Simulation summary

- clean TiN(100) vs. a-SiO2 with 4.1 OH/nm², initial uptake of MoCl5 after the inhibitor thiophene (100 Pa; a full layer wherever it stays), precursor pressure of 10 Pa: transition-state theory on r²SCAN+rVV10 (no better than guessing on published processes) (remark: this method missed its lab check on sticking probabilities; first steps on ideal surfaces, not a film's selectivity; one patch of a glass that a learned potential made; the slab has a lower form; this approach missed its lab check on selectivity; uptake on SiO2 may be too low; uptake on TiN(100) is rough) log₁₀ of the uptake-rate ratio of TiN(100) to SiO2 at 250 °C 1.0, log₁₀ of the uptake-rate ratio of TiN(100) to SiO2 at 400 °C 1.8, log₁₀ of the uptake-rate ratio of TiN(100) to SiO2 at 550 °C 2.2